DFT results

| Formula | Case | Theory | Remark | Result |
|---|---|---|---|---|
| Cu_W substitutional defect at the coincidence-site interface of tetragonal-phase WSi2(110) and N-terminated TiN(111) | substitutional solute on the W sublattice at 2.3 Å from the interfacial plane, 0.71 nm² per solute, 4:9 supercell matching, rotation 0.2°, in-plane strain in TiN of 1.2% and 0.4% | r²SCAN | not checked against measurements; an idealized interface, with no sites tried inside the TiN | E_seg vs. substitutional solute in bulk WSi2 (E_seg < 0: segregation favored) -1.42 eV |
| Mg substituting for W at the (211) twin boundary in C11b WSi2 | 1 solute atom per 0.85 nm² | RPBE | not checked against measurements | E_seg at the most stable segregation site, relative to a substitutional site in bulk WSi2 (negative if bound) -1.01 eV |
| Ru substituting for W at the coincidence interface of tetragonal WSi2(110) with Ta-terminated WC-type TaN(0001) | one solute atom per 0.71 nm², matched at 4:9 surface cells, rotated by 0.2°, TaN strained by 3.1% and 2.3% | r²SCAN | not checked against measurements; an idealized interface, with no sites tried inside the TaN | E_seg at the most stable segregation site, relative to a substitutional site in bulk WSi2 (negative if bound) -1.65 eV |
| Ru substituting for W at the coincidence interface of tetragonal WSi2(110) with Si-terminated 3C-SiC(111) | substituting for W 1.3 Å from the interface plane, one solute atom per 0.71 nm², matched at 4:9 surface cells, rotated by 0.2°, SiC strained by -1.7% and -2.5% | r²SCAN | not checked against measurements; an idealized interface, with no sites tried inside the SiC | E_seg vs. substitutional solute in bulk WSi2 (E_seg < 0: segregation favored) -1.63 eV |